A random solid solution of AgInxAl1−xTe2 (x = 0.75) (#122) was studied in HSE06, where its computed energy band gap equals 1.21 eV.

Ba4Zr3TiO12 (#123) was studied in r2SCAN, where its computed energy band gap equals 2.24 eV.